{"formula": "perovskite-type BaTiO3 in which zirconium replaces 6 of the titanium atoms in 8 formula units", "case": "single SQS realization in space group P4mm, no external stress, a ≤ b ≤ c in the pseudocubic frame", "xc": "r2SCAN+rVV10", "remark": "not checked against measurements; its symmetry isn't settled", "lattice parameter a [angstrom]": 4.136, "b-axis lattice constant [angstrom]": 4.136, "unit cell parameter c [angstrom]": 4.183, "formula-unit volume [Å3]": 71.57, "average cation–anion–cation bond angle between linked octahedra [°]": 177.7}
{"formula": "amorphous InGaZnO4 with a low mass density of 4.75 g cm⁻³", "case": "In atom (with a share of the trapped electrons; neighbours O at 2.19 and 2.44 Å; nearest metal Zn at 3.35 Å; 2.91 Å from the defect) at an O vacancy holding one H (charge -1; as H on metal; the missing O was bonded to 3 In; nearest metals In at 2.0 Å, In at 2.6 Å, In at 2.9 Å, Zn at 3.1 Å and In at 3.6 Å)", "xc": "r2SCAN meta-GGA", "remark": "such values missed their lab check, which had only other elements; a learned potential made the glass; metals trap two of the electrons, and in HSE06 such forms are almost never as stable as charge +1", "¹¹⁵In quadrupolar coupling constant C_Q [MHz]": -295, "EFG tensor asymmetry": 0.77}
{"formula": "interstitially incorporated H2 molecule in amorphous indium-gallium oxide (In:Ga molar ratio of 1:5)", "case": "mean of void-adjacent sites", "xc": "DD-PBE0", "remark": "a learned potential made the glass; not checked against measurements", "lowest single-jump migration energy E_m of H2 (charge 0) [eV]": 0.96, "lowest single-hop barrier for H2 dissociation into a metal-bound H and a hydroxyl in charge state 0 [eV]": 0.88}
{"formula": "aminated monoclinic HfO2(001), with 3.8 bridging NH2 and 3.8 bridging OH per nm², after replacing 0.9 NH2 per nm² by Br", "case": "cell area 1.05 nm²", "xc": "r2SCAN+rVV10", "remark": "a rebuilt layer, which a real surface needn't reach; the starting surface has a lower form", "broken backbonds per supercell": 2}
{"formula": "In-Ga-Zn oxide (amorphous, 1:3:6 metal atomic ratio)", "case": "O atom (bonded to 1 In and 3 Zn; to 3 Zn without the defect; 3.48 Å from the defect) at interstitial H (charge -1; as a hydroxyl; nearest metals Zn at 2.5 Å, Zn at 2.6 Å, Zn at 2.7 Å, Ga at 2.8 Å and Ga at 2.8 Å)", "xc": "LAK on r2SCAN geometries", "remark": "such values missed their lab check; a learned potential made the glass; metals trap two of the electrons, and in HSE06 such forms are almost never as stable as charge +1", "¹⁷O quadrupolar coupling constant C_Q [MHz]": 3.14}
{"formula": "the gas-phase dissociation BH(OiPr)⁺ → B(OiPr)⁺ + H", "xc": "ωB97M-V//ωB97X-D3(BJ)", "remark": "not checked against measurements", "energy change on dissociation at 0 K [eV]": 5.01}
{"formula": "CsCl-type CdAg", "case": "r2SCAN-relaxed structure", "xc": "HSE06 + Boltzmann transport with a constant mean free path", "remark": "not checked against measurements; the lattice has imaginary phonons at 295 K in one or more functionals", "orbital magnetoresistance with the field perpendicular to the current (three-axis average, field × mean free path = 100 T nm) [%]": 0.71, "orbital magnetoresistance with the field perpendicular to the current (three-axis average, field × mean free path = 1000 T nm) [%]": 17, "longitudinal orbital MR (three-axis average, field × mean free path = 100 T nm) [%]": 0.18, "longitudinal orbital MR (three-axis average, field × mean free path = 1000 T nm) [%]": 6.7}
{"formula": "dissociative electron attachment to gas-phase WHCl4 yielding WCl4⁻ + H", "xc": "r2SCAN-D4//ωB97X-D3(BJ)", "remark": "not checked against measurements", "thermochemical threshold at 0 K [eV]": -0.03}
{"formula": "Ca adatom on a free-standing GaSe monolayer containing a single top-layer Se vacancy", "xc": "RPBE on r2SCAN+rVV10 geometries", "remark": "the same calculation in r2SCAN+rVV10 missed its lab check; a lower state that displaces an atom of the sheet isn't counted", "binding energy at the global-minimum site with respect to the free atom, positive if bound [eV]": 2.11, "energy of the lowest-energy site referenced to the adatom on the pristine sheet [eV]": -1.08}
{"formula": "A15 Mo3Al", "sg": "Pm-3n", "case": "r2SCAN structure", "xc": "HSE06 + Boltzmann transport with a constant relaxation time", "remark": "the same calculation in r2SCAN missed its lab check on Hall coefficients for a constant mean free path; the mean Hall coefficient's sign depends on the scattering that is assumed", "ordinary low-field Hall coefficient R_H at 295 K (negative for electrons) [×10⁻¹⁰ m³/C]": -0.367}
{"formula": "BN", "sg": "F-43m", "case": "interstitial Cu, charge +1, no free-carrier scattering, 1e20 defects/cm³", "xc": "HSE06 (partly with r2SCAN force constants) + T-matrix and Boltzmann transport", "remark": "the same calculation in r2SCAN missed its lab check on dopants that give free carriers; the defect's scattering is probably a little low; from a small supercell, whose images affect the defect strongly", "average defect scattering rate of 3 THz phonons from the force-constant difference alone [ns⁻¹]": 9.8, "average defect scattering rate of 4 THz phonons from the force-constant difference alone [ns⁻¹]": 62, "average defect scattering rate of 6 THz phonons from the force-constant difference alone [ns⁻¹]": 790, "average defect scattering rate of 8 THz phonons from the force-constant difference alone [ns⁻¹]": 180, "average defect scattering rate of 12 THz phonons from the force-constant difference alone [ns⁻¹]": 140, "average defect scattering rate of 16 THz phonons from the force-constant difference alone [ns⁻¹]": 170}
{"formula": "gaseous Cr(acac)", "case": "name: (acetylacetonato)chromium", "xc": "ωB97X-D3(BJ)", "distance between the central Cr atom and a coordinating O atom [angstrom]": 2.038, "O-Cr-O bond angle [°]": 99}